{"compound": "single adsorbed Al atom on Al(111) surface-alloyed with Mg to 25% of the top layer", "method": "RPBE", "remark": "the same calculation in r2SCAN+rVV10 missed its lab check on metal adatoms; the added element's arrangement is assumed", "E_b of the adatom relative to the free atom (negative = bound) [eV]": -2.646}
{"compound": "W/Cu(110) (single adatom, 1.5% biaxial compression)", "method": "GGA-PBEsol", "remark": "the same calculation in r2SCAN+rVV10 missed its lab check on metal adatoms; the adatom is metastable, as it's lower once it enters or rearranges the surface; the adatom is partly embedded, or the surface buckles under it", "E_b of the adatom relative to the free atom (negative = bound) [eV]": -4.997}
{"compound": "Co/Rh(111) (single adatom, 1.5% biaxial compression)", "method": "RPBE", "remark": "the same calculation in r2SCAN+rVV10 missed its lab check on metal adatoms", "E_b of the adatom relative to the free atom (negative = bound) [eV]": -3.144}
{"compound": "single cobalt adatom on Ta(110) whose surface layer is a quarter Mn", "method": "RPBE", "remark": "the same calculation in r2SCAN+rVV10 missed its lab check on metal adatoms; a lower site may have been missed; the adatom is partly embedded, or the surface buckles under it; functionals disagree on its spin; the clean slab's structure differs between functionals; the added element's arrangement is assumed", "E_b of the adatom relative to the free atom (negative = bound) [eV]": -4.345}